{"formula": "reactant complex for HfCl4 + Si(OH)2(OSiH3)2 → Hf(OSi(OH)(OSiH3)2)Cl3 + HCl in the gas phase", "case": "singlet; second reactant: a molecular model of a geminal silanol; surface modeled: silica", "xc": "r2SCAN-D4//ωB97X-D3(BJ)", "remark": "not checked against measurements", "ΔH_298 with respect to the isolated reactants [kJ mol⁻¹]": -78.0}